First-principles data

Task: estimate the GGA-PBEsol result for tetragonal Pd4S3O (No. 121).
Answer: density of states within about 0.4 eV of the Fermi level 0.292 states/eV per atom, shear modulus (Hill average) 21.59 GPa, Young's modulus (Hill average) 61.20 GPa, highest zone-centre vibration of the computed cell 449.3 cm⁻¹, energy of mixing from PdO and PdS in the P42/mmc structure 30.57 meV/atom and Poisson's ratio (Hill average) 0.418

Q: What does GGA-PBEsol give for orthorhombic Fe9ZnCd2 (No. 65) (remark: doubtful)?
A: The density of states within about 0.4 eV of the Fermi level is 1.097 states/eV per atom, the spin polarisation near the Fermi level is 1.46 % and the largest spin moment on one atom is 1.924 μB.

Task: estimate the r²SCAN result for Au5Sn (R32).
Answer: density of states within about 0.4 eV of the Fermi level 0.270 states/eV per atom

Q: What does vdW-DF-cx give for trigonal WMo2O8 (No. 164) (-1.5% isotropic strain within the (0001) plane)?
A: The density of states within about 0.4 eV of the Fermi level is 0.274 states/eV per atom, the energy relative to the unstrained cell is 2.125 meV/atom and the mean in-plane stress, positive in tension is -1.605 GPa.

Q: What does r²SCAN give for monoclinic FrRbSe3S (No. 8) (remark: doubtful: it relaxed to a cell whose proportions differ from the given one's by over 8%)?
A: The density of states within about 0.4 eV of the Fermi level is 0.527 states/eV per atom and the highest zone-centre vibration of the computed cell is 411.0 cm⁻¹.

Q: What does r²SCAN give for monoclinic Ta3NbPt (No. 8)?
A: The density of states within about 0.4 eV of the Fermi level is 0.808 states/eV per atom, the highest zone-centre vibration of the computed cell is 213.5 cm⁻¹ and the energy of mixing from Nb4Pt and Ta4Pt in the C2/m structure is 6.950 meV/atom.

Q: What does rev-vdW-DF2 give for orthorhombic yttrium disilicide (No. 70)?
A: The density of states within about 0.4 eV of the Fermi level is 0.440 states/eV per atom.

Task: estimate the rVV10 result for orthorhombic PtAgC4N4 (No. 63).
Answer: density of states within about 0.4 eV of the Fermi level 0.316 states/eV per atom